First-principles data

crystal; space group; system; method; result
Cu; Fm-3m; adsorbed atomic Si on the (111) surface, unreconstructed, with the B step (close-packed, with a triangular microfacet), on the vicinal (332) surface with terraces 11.7 Å wide, one Si per 7.6 Å of step, with Si at the step, in an fcc hollow, bonded to 1 Cu of the terrace and 2 Cu of the step's edge; DFT-PBEsol; "z − z(unrelaxed step edge) 1.55 Å; in-plane offset Δx from the unrelaxed step edge in the step-down direction -0.84 Å; minimum Si-Cu distance 2.22 Å"
RuAl; Pm-3m; adsorbed atomic Cl on the (110) surface, unreconstructed, with the step along [1-11], on the vicinal (5 4 -1) surface with terraces 10.9 Å wide, one Cl per 10.3 Å of step, with Cl at the step, bonded to 1 Al of the step's edge and 1 Ru of the step's edge; DFT-PBEsol; "vertical distance above the unrelaxed step edge, smaller of 2 distinct values 1.63 Å; height above the unrelaxed step edge, the higher of its 2 distinct values 1.67 Å; in-plane offset Δx from the unrelaxed step edge in the step-down direction 0.79 Å; nearest-neighbor Cl–Al distance (smaller of 2 distinct values) 2.27 Å; nearest-neighbor Cl–Al distance (larger of 2 distinct values) 2.30 Å"